Relaxed structures from a DFT study of these cases:
- a 2-atom Ta cluster on bare ZrN(100)
- a single Ta adatom on bare ZrN(100)
- a 3-atom Ta cluster on bare ZrN(100)
- a 4-atom Ta cluster on bare ZrN(100)
- a 5-atom Ta cluster on bare ZrN(100)
- a 6-atom Ta cluster on bare ZrN(100)

They can include metastable forms and reference structures, such as a clean host or a free molecule. Learned potentials proposed many of the starting structures, and made any amorphous part.

A slab (N52Ta4Zr52), relaxed in r2SCAN+rVV10 with the first 52 atoms held:
108
Lattice="11.6696 0 0 0 11.6696 0 0 0 25.4" pbc="T T F"
N 0 0 2
Zr 2.244 0.449 2
N 4.488 0.898 2
Zr 6.732 1.346 2
N 8.977 1.795 2
Zr 11.221 2.244 2
N 1.795 2.693 2
Zr 4.04 3.142 2
N 6.284 3.591 2
Zr 8.528 4.04 2
N 10.772 4.488 2
Zr 1.346 4.937 2
N 3.591 5.386 2
Zr 5.835 5.835 2
N 8.079 6.284 2
Zr 10.323 6.732 2
N 0.898 7.181 2
Zr 3.142 7.63 2
N 5.386 8.079 2
Zr 7.63 8.528 2
N 9.874 8.977 2
Zr 0.449 9.425 2
N 2.693 9.874 2
Zr 4.937 10.323 2
N 7.181 10.772 2
Zr 9.425 11.221 2
Zr 0 0 4.289
N 2.244 0.449 4.289
Zr 4.488 0.898 4.289
N 6.732 1.346 4.289
Zr 8.977 1.795 4.289
N 11.221 2.244 4.289
Zr 1.795 2.693 4.289
N 4.04 3.142 4.289
Zr 6.284 3.591 4.289
N 8.528 4.04 4.289
Zr 10.772 4.488 4.289
N 1.346 4.937 4.289
Zr 3.591 5.386 4.289
N 5.835 5.835 4.289
Zr 8.079 6.284 4.289
N 10.323 6.732 4.289
Zr 0.898 7.181 4.289
N 3.142 7.63 4.289
Zr 5.386 8.079 4.289
N 7.63 8.528 4.289
Zr 9.874 8.977 4.289
N 0.449 9.425 4.289
Zr 2.693 9.874 4.289
N 4.937 10.323 4.289
Zr 7.181 10.772 4.289
N 9.425 11.221 4.289
N 0.897 7.181 6.483
N 11.668 0.004 6.633
Zr 2.246 0.451 6.571
N 4.485 0.901 6.604
Zr 6.732 1.347 6.564
N 8.98 1.792 6.604
Zr 11.218 2.241 6.571
N 1.796 2.688 6.633
Zr 4.044 3.15 6.562
N 6.288 3.595 6.605
Zr 8.537 4.043 6.573
N 10.773 4.483 6.628
Zr 1.352 4.915 6.6
N 3.598 5.387 6.63
Zr 5.832 5.835 6.583
N 8.079 6.285 6.642
Zr 10.319 6.732 6.635
Zr 3.146 7.63 6.633
N 5.386 8.078 6.644
Zr 7.633 8.528 6.583
N 9.867 8.976 6.627
Zr 0.444 9.448 6.6
N 2.692 9.879 6.631
Zr 4.927 10.319 6.573
N 7.176 10.768 6.605
Zr 9.421 11.213 6.562
Zr 0.899 7.182 8.689
Zr 11.641 0.048 8.834
Zr 4.515 0.915 8.767
Zr 8.949 1.779 8.767
Zr 1.822 2.644 8.834
Zr 6.31 3.573 8.772
N 1.352 4.917 8.792
Zr 8.041 6.267 8.83
Zr 5.424 8.096 8.829
N 0.441 9.446 8.792
Zr 7.155 10.789 8.771
N 2.27 0.472 8.88
N 6.732 1.347 8.913
N 11.194 2.22 8.88
N 4.075 3.12 8.865
N 8.519 4.024 8.906
Zr 10.727 4.415 8.894
Zr 3.663 5.338 8.894
N 5.854 5.822 8.913
N 10.32 6.732 8.914
N 3.147 7.63 8.916
N 7.61 8.54 8.912
Zr 9.802 9.025 8.893
Zr 2.737 9.947 8.895
N 4.946 10.338 8.906
N 9.389 11.243 8.863
Ta 1.307 5.135 10.817
Ta 0.485 9.228 10.817
Ta 11.06 6.881 10.96
Ta 2.397 7.48 10.966

A slab (N52Ta4Zr52, net moment 3.4 μB), relaxed in r2SCAN+rVV10 with the first 52 atoms held:
108
Lattice="11.6696 0 0 0 11.6696 0 0 0 25.4" pbc="T T F"
N 0 0 2
Zr 2.244 0.449 2
N 4.488 0.898 2
Zr 6.732 1.346 2
N 8.977 1.795 2
Zr 11.221 2.244 2
N 1.795 2.693 2
Zr 4.04 3.142 2
N 6.284 3.591 2
Zr 8.528 4.04 2
N 10.772 4.488 2
Zr 1.346 4.937 2
N 3.591 5.386 2
Zr 5.835 5.835 2
N 8.079 6.284 2
Zr 10.323 6.732 2
N 0.898 7.181 2
Zr 3.142 7.63 2
N 5.386 8.079 2
Zr 7.63 8.528 2
N 9.874 8.977 2
Zr 0.449 9.425 2
N 2.693 9.874 2
Zr 4.937 10.323 2
N 7.181 10.772 2
Zr 9.425 11.221 2
Zr 0 0 4.289
N 2.244 0.449 4.289
Zr 4.488 0.898 4.289
N 6.732 1.346 4.289
Zr 8.977 1.795 4.289
N 11.221 2.244 4.289
Zr 1.795 2.693 4.289
N 4.04 3.142 4.289
Zr 6.284 3.591 4.289
N 8.528 4.04 4.289
Zr 10.772 4.488 4.289
N 1.346 4.937 4.289
Zr 3.591 5.386 4.289
N 5.835 5.835 4.289
Zr 8.079 6.284 4.289
N 10.323 6.732 4.289
Zr 0.898 7.181 4.289
N 3.142 7.63 4.289
Zr 5.386 8.079 4.289
N 7.63 8.528 4.289
Zr 9.874 8.977 4.289
N 0.449 9.425 4.289
Zr 2.693 9.874 4.289
N 4.937 10.323 4.289
Zr 7.181 10.772 4.289
N 9.425 11.221 4.289
N 0 0 6.485
Zr 2.251 0.448 6.636
Zr 6.732 1.34 6.584
N 8.969 1.795 6.63
Zr 11.217 2.267 6.607
N 1.796 2.697 6.629
Zr 4.027 3.128 6.567
N 6.277 3.588 6.611
Zr 8.53 4.027 6.558
N 10.769 4.493 6.639
Zr 1.344 4.941 6.572
N 3.59 5.388 6.61
Zr 5.835 5.835 6.565
N 8.08 6.281 6.61
Zr 10.325 6.729 6.572
N 0.901 7.176 6.639
Zr 3.139 7.643 6.559
N 5.392 8.082 6.611
Zr 7.643 8.542 6.567
N 9.873 8.972 6.629
Zr 0.453 9.402 6.606
N 2.701 9.874 6.63
Zr 4.937 10.33 6.584
Zr 9.419 11.222 6.636
N 4.489 0.896 6.657
N 7.18 10.774 6.657
Zr 0 0 8.707
N 11.213 2.268 8.789
Zr 6.256 3.611 8.775
Zr 3.622 5.405 8.77
Zr 8.048 6.264 8.77
Zr 5.413 8.059 8.775
N 0.457 9.401 8.788
N 2.238 0.448 8.892
Zr 4.522 0.914 8.868
N 6.71 1.361 8.917
Zr 8.899 1.843 8.901
Zr 1.841 2.769 8.901
N 4.045 3.161 8.899
N 8.492 4.057 8.863
Zr 10.746 4.533 8.855
N 1.372 4.963 8.883
N 5.835 5.835 8.925
N 10.298 6.707 8.882
Zr 0.924 7.136 8.855
N 3.178 7.613 8.862
N 7.625 8.509 8.899
Zr 9.828 8.9 8.901
Zr 2.77 9.827 8.901
N 4.959 10.309 8.917
Zr 7.148 10.755 8.868
N 9.431 11.222 8.892
Ta 11.257 2.042 10.814
Ta 0.412 9.627 10.814
Ta 1.582 0.32 10.921
Ta 10.088 11.349 10.92

A slab (N52Ta4Zr52, net moment 3.1 μB), relaxed in r2SCAN+rVV10 with the first 52 atoms held:
108
Lattice="11.6696 0 0 0 11.6696 0 0 0 25.4" pbc="T T F"
N 0 0 2
Zr 2.244 0.449 2
N 4.488 0.898 2
Zr 6.732 1.346 2
N 8.977 1.795 2
Zr 11.221 2.244 2
N 1.795 2.693 2
Zr 4.04 3.142 2
N 6.284 3.591 2
Zr 8.528 4.04 2
N 10.772 4.488 2
Zr 1.346 4.937 2
N 3.591 5.386 2
Zr 5.835 5.835 2
N 8.079 6.284 2
Zr 10.323 6.732 2
N 0.898 7.181 2
Zr 3.142 7.63 2
N 5.386 8.079 2
Zr 7.63 8.528 2
N 9.874 8.977 2
Zr 0.449 9.425 2
N 2.693 9.874 2
Zr 4.937 10.323 2
N 7.181 10.772 2
Zr 9.425 11.221 2
Zr 0 0 4.289
N 2.244 0.449 4.289
Zr 4.488 0.898 4.289
N 6.732 1.346 4.289
Zr 8.977 1.795 4.289
N 11.221 2.244 4.289
Zr 1.795 2.693 4.289
N 4.04 3.142 4.289
Zr 6.284 3.591 4.289
N 8.528 4.04 4.289
Zr 10.772 4.488 4.289
N 1.346 4.937 4.289
Zr 3.591 5.386 4.289
N 5.835 5.835 4.289
Zr 8.079 6.284 4.289
N 10.323 6.732 4.289
Zr 0.898 7.181 4.289
N 3.142 7.63 4.289
Zr 5.386 8.079 4.289
N 7.63 8.528 4.289
Zr 9.874 8.977 4.289
N 0.449 9.425 4.289
Zr 2.693 9.874 4.289
N 4.937 10.323 4.289
Zr 7.181 10.772 4.289
N 9.425 11.221 4.289
N 0.001 0.011 6.599
Zr 2.24 0.444 6.571
N 4.489 0.894 6.637
Zr 6.733 1.357 6.551
Zr 11.201 2.252 6.568
N 1.791 2.69 6.623
Zr 4.044 3.149 6.551
N 6.275 3.583 6.603
N 10.766 4.489 6.642
Zr 1.339 4.939 6.591
N 8.082 6.284 6.615
Zr 10.319 6.721 6.563
N 0.901 7.187 6.614
Zr 3.159 7.622 6.57
N 5.39 8.068 6.643
Zr 7.623 8.514 6.559
N 9.874 8.981 6.606
Zr 0.459 9.433 6.573
N 2.697 9.866 6.604
Zr 4.936 10.301 6.581
N 7.184 10.772 6.618
Zr 9.433 11.243 6.576
N 8.968 1.804 6.66
Zr 8.53 4.044 6.656
N 3.59 5.382 6.663
Zr 5.836 5.837 6.655
Zr 4.472 0.865 8.813
N 6.726 1.278 8.781
Zr 1.791 2.668 8.784
N 3.974 3.107 8.781
Zr 0.896 7.212 8.778
N 7.665 8.574 8.847
Zr 9.906 9.022 8.766
Zr 2.683 9.884 8.778
Zr 7.185 10.767 8.781
Zr 0.014 11.666 8.773
N 2.239 0.452 8.922
Zr 8.984 1.749 8.895
N 11.232 2.236 8.861
Zr 6.224 3.508 8.888
N 8.528 4.029 8.872
Zr 10.825 4.505 8.872
N 1.35 4.939 8.949
Zr 3.536 5.37 8.899
N 5.823 5.833 8.871
Zr 8.153 6.386 8.879
N 10.358 6.787 8.853
N 3.131 7.643 8.863
Zr 5.376 8.128 8.872
N 0.462 9.432 8.927
N 4.943 10.324 8.936
N 9.427 11.233 8.932
Ta 8.282 4.187 10.934
Ta 6.064 5.672 10.933
Ta 5.967 3.131 11.695
Ta 7 4.672 13.285

A slab (N52Ta4Zr52, net moment 2 μB), relaxed in RPBE with the first 52 atoms held:
108
Lattice="11.6696 0 0 0 11.6696 0 0 0 25.4" pbc="T T F"
N 0 0 2
Zr 2.244 0.449 2
N 4.488 0.898 2
Zr 6.732 1.346 2
N 8.977 1.795 2
Zr 11.221 2.244 2
N 1.795 2.693 2
Zr 4.04 3.142 2
N 6.284 3.591 2
Zr 8.528 4.04 2
N 10.772 4.488 2
Zr 1.346 4.937 2
N 3.591 5.386 2
Zr 5.835 5.835 2
N 8.079 6.284 2
Zr 10.323 6.732 2
N 0.898 7.181 2
Zr 3.142 7.63 2
N 5.386 8.079 2
Zr 7.63 8.528 2
N 9.874 8.977 2
Zr 0.449 9.425 2
N 2.693 9.874 2
Zr 4.937 10.323 2
N 7.181 10.772 2
Zr 9.425 11.221 2
Zr 0 0 4.289
N 2.244 0.449 4.289
Zr 4.488 0.898 4.289
N 6.732 1.346 4.289
Zr 8.977 1.795 4.289
N 11.221 2.244 4.289
Zr 1.795 2.693 4.289
N 4.04 3.142 4.289
Zr 6.284 3.591 4.289
N 8.528 4.04 4.289
Zr 10.772 4.488 4.289
N 1.346 4.937 4.289
Zr 3.591 5.386 4.289
N 5.835 5.835 4.289
Zr 8.079 6.284 4.289
N 10.323 6.732 4.289
Zr 0.898 7.181 4.289
N 3.142 7.63 4.289
Zr 5.386 8.079 4.289
N 7.63 8.528 4.289
Zr 9.874 8.977 4.289
N 0.449 9.425 4.289
Zr 2.693 9.874 4.289
N 4.937 10.323 4.289
Zr 7.181 10.772 4.289
N 9.425 11.221 4.289
N 0 0 6.527
Zr 6.733 1.343 6.623
Zr 11.217 2.264 6.644
Zr 4.029 3.132 6.609
N 6.277 3.59 6.633
Zr 8.526 4.029 6.598
Zr 1.348 4.939 6.613
N 3.592 5.388 6.63
Zr 5.835 5.835 6.6
N 8.078 6.281 6.63
Zr 10.321 6.731 6.613
Zr 3.144 7.641 6.599
N 5.393 8.08 6.633
Zr 7.641 8.538 6.609
Zr 0.453 9.405 6.644
Zr 4.936 10.327 6.623
Zr 2.248 0.448 6.676
N 4.489 0.896 6.673
N 8.97 1.795 6.663
N 1.797 2.696 6.663
N 10.768 4.492 6.654
N 0.901 7.178 6.654
N 9.873 8.974 6.663
N 2.699 9.875 6.663
N 7.18 10.774 6.674
Zr 9.422 11.222 6.677
Zr 0 0 8.765
Zr 6.259 3.609 8.828
Zr 3.619 5.403 8.822
Zr 8.05 6.267 8.822
Zr 5.411 8.061 8.828
Zr 4.528 0.914 8.893
N 11.214 2.268 8.869
N 8.494 4.06 8.95
Zr 10.743 4.544 8.879
Zr 0.926 7.125 8.879
N 3.176 7.609 8.95
N 0.456 9.402 8.869
Zr 7.141 10.756 8.894
N 2.246 0.448 9.001
N 6.714 1.359 9.006
Zr 8.897 1.844 8.952
Zr 1.845 2.769 8.952
N 4.047 3.156 8.99
N 1.37 4.958 8.973
N 5.835 5.835 8.997
N 10.299 6.711 8.973
N 7.623 8.514 8.99
Zr 9.824 8.901 8.952
Zr 2.772 9.826 8.952
N 4.955 10.311 9.006
N 9.423 11.221 9.001
Ta 11.254 2.068 10.918
Ta 0.416 9.602 10.918
Ta 1.519 0.304 11.07
Ta 10.151 11.366 11.07

A slab (N52Ta4Zr52, net moment 1 μB), relaxed in PBEsol with the first 52 atoms held:
108
Lattice="11.6696 0 0 0 11.6696 0 0 0 25.4" pbc="T T F"
N 0 0 2
Zr 2.244 0.449 2
N 4.488 0.898 2
Zr 6.732 1.346 2
N 8.977 1.795 2
Zr 11.221 2.244 2
N 1.795 2.693 2
Zr 4.04 3.142 2
N 6.284 3.591 2
Zr 8.528 4.04 2
N 10.772 4.488 2
Zr 1.346 4.937 2
N 3.591 5.386 2
Zr 5.835 5.835 2
N 8.079 6.284 2
Zr 10.323 6.732 2
N 0.898 7.181 2
Zr 3.142 7.63 2
N 5.386 8.079 2
Zr 7.63 8.528 2
N 9.874 8.977 2
Zr 0.449 9.425 2
N 2.693 9.874 2
Zr 4.937 10.323 2
N 7.181 10.772 2
Zr 9.425 11.221 2
Zr 0 0 4.289
N 2.244 0.449 4.289
Zr 4.488 0.898 4.289
N 6.732 1.346 4.289
Zr 8.977 1.795 4.289
N 11.221 2.244 4.289
Zr 1.795 2.693 4.289
N 4.04 3.142 4.289
Zr 6.284 3.591 4.289
N 8.528 4.04 4.289
Zr 10.772 4.488 4.289
N 1.346 4.937 4.289
Zr 3.591 5.386 4.289
N 5.835 5.835 4.289
Zr 8.079 6.284 4.289
N 10.323 6.732 4.289
Zr 0.898 7.181 4.289
N 3.142 7.63 4.289
Zr 5.386 8.079 4.289
N 7.63 8.528 4.289
Zr 9.874 8.977 4.289
N 0.449 9.425 4.289
Zr 2.693 9.874 4.289
N 4.937 10.323 4.289
Zr 7.181 10.772 4.289
N 9.425 11.221 4.289
N 0 0 6.46
Zr 4.027 3.131 6.549
Zr 8.529 4.028 6.541
Zr 5.835 5.835 6.538
Zr 3.14 7.641 6.542
Zr 7.643 8.539 6.549
Zr 2.249 0.448 6.61
N 4.493 0.896 6.609
Zr 6.735 1.344 6.56
N 8.968 1.796 6.601
Zr 11.216 2.265 6.575
N 1.798 2.698 6.601
N 6.276 3.591 6.579
N 10.769 4.494 6.594
Zr 1.348 4.938 6.554
N 3.594 5.388 6.578
N 8.076 6.281 6.577
Zr 10.321 6.732 6.554
N 0.9 7.175 6.594
N 5.393 8.078 6.579
N 9.872 8.972 6.601
Zr 0.453 9.404 6.575
N 2.702 9.873 6.601
Zr 4.934 10.326 6.56
N 7.177 10.774 6.609
Zr 9.421 11.222 6.611
Zr 0 0 8.642
Zr 6.26 3.606 8.728
Zr 3.614 5.403 8.724
Zr 8.056 6.267 8.724
Zr 5.41 8.063 8.728
Zr 4.531 0.914 8.779
Zr 8.896 1.845 8.833
N 11.214 2.265 8.766
Zr 1.846 2.77 8.834
N 8.493 4.06 8.843
Zr 10.746 4.543 8.769
Zr 0.923 7.126 8.77
N 3.176 7.61 8.843
Zr 9.823 8.9 8.834
N 0.456 9.404 8.766
Zr 2.773 9.825 8.833
Zr 7.138 10.756 8.78
N 2.238 0.447 8.898
N 6.714 1.357 8.886
N 4.048 3.156 8.873
N 1.37 4.959 8.862
N 5.835 5.835 8.869
N 10.299 6.711 8.862
N 7.621 8.513 8.873
N 4.956 10.313 8.886
N 9.431 11.223 8.898
Ta 11.259 2.042 10.765
Ta 0.41 9.628 10.765
Ta 1.506 0.302 10.901
Ta 10.164 11.368 10.901

A slab (N52Ta4Zr52, net moment 2.5 μB), relaxed in RPBE with the first 52 atoms held:
108
Lattice="11.6696 0 0 0 11.6696 0 0 0 25.4" pbc="T T F"
N 0 0 2
Zr 2.244 0.449 2
N 4.488 0.898 2
Zr 6.732 1.346 2
N 8.977 1.795 2
Zr 11.221 2.244 2
N 1.795 2.693 2
Zr 4.04 3.142 2
N 6.284 3.591 2
Zr 8.528 4.04 2
N 10.772 4.488 2
Zr 1.346 4.937 2
N 3.591 5.386 2
Zr 5.835 5.835 2
N 8.079 6.284 2
Zr 10.323 6.732 2
N 0.898 7.181 2
Zr 3.142 7.63 2
N 5.386 8.079 2
Zr 7.63 8.528 2
N 9.874 8.977 2
Zr 0.449 9.425 2
N 2.693 9.874 2
Zr 4.937 10.323 2
N 7.181 10.772 2
Zr 9.425 11.221 2
Zr 0 0 4.289
N 2.244 0.449 4.289
Zr 4.488 0.898 4.289
N 6.732 1.346 4.289
Zr 8.977 1.795 4.289
N 11.221 2.244 4.289
Zr 1.795 2.693 4.289
N 4.04 3.142 4.289
Zr 6.284 3.591 4.289
N 8.528 4.04 4.289
Zr 10.772 4.488 4.289
N 1.346 4.937 4.289
Zr 3.591 5.386 4.289
N 5.835 5.835 4.289
Zr 8.079 6.284 4.289
N 10.323 6.732 4.289
Zr 0.898 7.181 4.289
N 3.142 7.63 4.289
Zr 5.386 8.079 4.289
N 7.63 8.528 4.289
Zr 9.874 8.977 4.289
N 0.449 9.425 4.289
Zr 2.693 9.874 4.289
N 4.937 10.323 4.289
Zr 7.181 10.772 4.289
N 9.425 11.221 4.289
N -0.001 0.009 6.627
Zr 2.238 0.444 6.609
Zr 6.734 1.358 6.594
Zr 11.204 2.251 6.61
N 1.793 2.691 6.645
Zr 4.045 3.149 6.593
N 6.277 3.584 6.65
Zr 1.342 4.939 6.629
Zr 10.319 6.725 6.604
N 0.9 7.185 6.638
Zr 3.155 7.622 6.612
Zr 7.626 8.517 6.6
N 9.876 8.982 6.628
Zr 0.457 9.431 6.609
N 2.696 9.866 6.631
Zr 4.936 10.304 6.617
N 7.183 10.774 6.641
Zr 9.431 11.239 6.615
N 4.489 0.894 6.653
N 8.969 1.804 6.69
Zr 8.526 4.043 6.709
N 10.766 4.489 6.672
N 3.592 5.382 6.692
Zr 5.837 5.834 6.709
N 8.08 6.282 6.65
N 5.389 8.068 6.673
Zr 0.014 -0.001 8.828
Zr 4.467 0.861 8.846
Zr 1.791 2.668 8.834
Zr 0.896 7.21 8.831
Zr 9.903 9.02 8.818
Zr 2.682 9.88 8.83
Zr 7.185 10.766 8.829
N 6.719 1.284 8.873
Zr 8.989 1.745 8.941
N 11.234 2.234 8.949
N 3.983 3.103 8.873
Zr 10.828 4.502 8.923
Zr 3.533 5.376 8.946
Zr 8.153 6.389 8.93
N 10.357 6.784 8.939
N 3.129 7.646 8.949
Zr 5.374 8.13 8.921
N 7.663 8.573 8.936
N 2.238 0.449 9.003
Zr 6.224 3.508 8.965
N 8.532 4.03 8.962
N 1.35 4.938 9.032
N 5.824 5.836 8.961
N 0.46 9.433 9.001
N 4.939 10.324 9.015
N 9.427 11.231 9.014
Ta 8.297 4.206 11.051
Ta 6.076 5.69 11.05
Ta 5.999 3.171 11.908
Ta 7.08 4.791 13.451

A slab (N52Ta4Zr52, net moment 2 μB), relaxed in PBEsol with the first 52 atoms held:
108
Lattice="11.6696 0 0 0 11.6696 0 0 0 25.4" pbc="T T F"
N 0 0 2
Zr 2.244 0.449 2
N 4.488 0.898 2
Zr 6.732 1.346 2
N 8.977 1.795 2
Zr 11.221 2.244 2
N 1.795 2.693 2
Zr 4.04 3.142 2
N 6.284 3.591 2
Zr 8.528 4.04 2
N 10.772 4.488 2
Zr 1.346 4.937 2
N 3.591 5.386 2
Zr 5.835 5.835 2
N 8.079 6.284 2
Zr 10.323 6.732 2
N 0.898 7.181 2
Zr 3.142 7.63 2
N 5.386 8.079 2
Zr 7.63 8.528 2
N 9.874 8.977 2
Zr 0.449 9.425 2
N 2.693 9.874 2
Zr 4.937 10.323 2
N 7.181 10.772 2
Zr 9.425 11.221 2
Zr 0 0 4.289
N 2.244 0.449 4.289
Zr 4.488 0.898 4.289
N 6.732 1.346 4.289
Zr 8.977 1.795 4.289
N 11.221 2.244 4.289
Zr 1.795 2.693 4.289
N 4.04 3.142 4.289
Zr 6.284 3.591 4.289
N 8.528 4.04 4.289
Zr 10.772 4.488 4.289
N 1.346 4.937 4.289
Zr 3.591 5.386 4.289
N 5.835 5.835 4.289
Zr 8.079 6.284 4.289
N 10.323 6.732 4.289
Zr 0.898 7.181 4.289
N 3.142 7.63 4.289
Zr 5.386 8.079 4.289
N 7.63 8.528 4.289
Zr 9.874 8.977 4.289
N 0.449 9.425 4.289
Zr 2.693 9.874 4.289
N 4.937 10.323 4.289
Zr 7.181 10.772 4.289
N 9.425 11.221 4.289
Zr 2.238 0.445 6.546
Zr 6.735 1.358 6.536
Zr 4.045 3.148 6.536
Zr 10.319 6.723 6.546
Zr 7.624 8.515 6.543
Zr 0.457 9.431 6.546
N 0 0.006 6.574
N 4.487 0.892 6.595
N 8.969 1.801 6.621
Zr 11.202 2.25 6.551
N 1.793 2.691 6.589
N 6.276 3.584 6.571
Zr 8.528 4.043 6.627
N 10.77 4.489 6.607
Zr 1.342 4.939 6.563
N 3.589 5.381 6.623
Zr 5.837 5.836 6.627
N 8.082 6.283 6.581
N 0.9 7.185 6.581
Zr 3.156 7.623 6.553
N 5.388 8.072 6.608
N 9.877 8.984 6.575
N 2.695 9.869 6.577
Zr 4.936 10.304 6.554
N 7.183 10.773 6.584
Zr 9.431 11.239 6.551
Zr 0.012 0.001 8.727
Zr 4.471 0.867 8.745
Zr 1.792 2.669 8.735
Zr 0.895 7.208 8.73
Zr 9.9 9.016 8.72
Zr 2.683 9.878 8.729
Zr 7.184 10.766 8.731
N 6.719 1.279 8.779
Zr 8.985 1.743 8.819
N 11.236 2.232 8.842
N 3.978 3.102 8.779
Zr 6.226 3.511 8.818
Zr 10.826 4.501 8.804
Zr 3.532 5.373 8.823
Zr 8.157 6.394 8.809
N 10.359 6.785 8.835
N 3.127 7.648 8.842
Zr 5.375 8.129 8.803
N 7.663 8.574 8.832
N 2.237 0.446 8.876
N 8.535 4.028 8.852
N 1.349 4.938 8.899
N 5.821 5.838 8.851
N 0.46 9.434 8.876
N 4.937 10.322 8.887
N 9.428 11.23 8.885
Ta 8.272 4.205 10.883
Ta 6.085 5.666 10.882
Ta 5.979 3.141 11.633
Ta 6.999 4.669 13.234

A slab (N52Ta5Zr52), relaxed in r2SCAN+rVV10 with the first 52 atoms held:
109
Lattice="11.6696 0 0 0 11.6696 0 0 0 25.4" pbc="T T F"
N 0 0 2
Zr 2.244 0.449 2
N 4.488 0.898 2
Zr 6.732 1.346 2
N 8.977 1.795 2
Zr 11.221 2.244 2
N 1.795 2.693 2
Zr 4.04 3.142 2
N 6.284 3.591 2
Zr 8.528 4.04 2
N 10.772 4.488 2
Zr 1.346 4.937 2
N 3.591 5.386 2
Zr 5.835 5.835 2
N 8.079 6.284 2
Zr 10.323 6.732 2
N 0.898 7.181 2
Zr 3.142 7.63 2
N 5.386 8.079 2
Zr 7.63 8.528 2
N 9.874 8.977 2
Zr 0.449 9.425 2
N 2.693 9.874 2
Zr 4.937 10.323 2
N 7.181 10.772 2
Zr 9.425 11.221 2
Zr 0 0 4.289
N 2.244 0.449 4.289
Zr 4.488 0.898 4.289
N 6.732 1.346 4.289
Zr 8.977 1.795 4.289
N 11.221 2.244 4.289
Zr 1.795 2.693 4.289
N 4.04 3.142 4.289
Zr 6.284 3.591 4.289
N 8.528 4.04 4.289
Zr 10.772 4.488 4.289
N 1.346 4.937 4.289
Zr 3.591 5.386 4.289
N 5.835 5.835 4.289
Zr 8.079 6.284 4.289
N 10.323 6.732 4.289
Zr 0.898 7.181 4.289
N 3.142 7.63 4.289
Zr 5.386 8.079 4.289
N 7.63 8.528 4.289
Zr 9.874 8.977 4.289
N 0.449 9.425 4.289
Zr 2.693 9.874 4.289
N 4.937 10.323 4.289
Zr 7.181 10.772 4.289
N 9.425 11.221 4.289
N 3.591 5.386 6.489
Zr 2.246 0.452 6.574
N 4.489 0.894 6.636
Zr 6.731 1.355 6.564
N 8.982 1.8 6.606
Zr 11.234 2.25 6.572
N 1.803 2.692 6.622
Zr 4.044 3.124 6.625
N 6.282 3.591 6.622
Zr 8.52 4.04 6.578
N 10.771 4.49 6.631
Zr 1.35 4.939 6.631
Zr 5.831 5.833 6.631
N 8.079 6.282 6.631
Zr 10.331 6.732 6.578
N 0.899 7.181 6.622
Zr 3.138 7.648 6.625
N 5.378 8.08 6.622
Zr 7.616 8.522 6.571
N 9.869 8.972 6.606
Zr 0.45 9.417 6.564
N 2.692 9.878 6.636
Zr 4.935 10.32 6.574
N 7.177 10.775 6.606
Zr 9.425 11.22 6.559
N 0.004 11.666 6.606
Zr 3.591 5.386 8.722
Zr 4.516 0.848 8.844
Zr 9.006 1.776 8.771
Zr 10.736 4.474 8.817
Zr 8.115 6.299 8.817
Zr 9.845 8.995 8.771
Zr 2.666 9.924 8.844
Zr 7.209 10.792 8.769
Zr 11.641 11.649 8.769
N 2.217 0.418 8.883
N 6.773 1.317 8.868
N 11.207 2.226 8.904
Zr 1.735 2.601 8.882
N 4.048 3.102 8.858
Zr 6.378 3.528 8.883
N 8.551 4.023 8.907
N 1.325 4.934 8.9
N 5.856 5.838 8.9
N 10.3 6.748 8.907
Zr 0.803 7.244 8.883
N 3.134 7.67 8.858
Zr 5.446 8.171 8.882
N 7.644 8.546 8.905
N 0.408 9.454 8.868
N 4.964 10.354 8.883
N 9.425 11.221 8.907
Ta 3.994 3.382 10.905
Ta 1.981 5.064 10.946
Ta 5.2 5.708 10.946
Ta 3.187 7.389 10.905
Ta 3.591 5.386 12.981
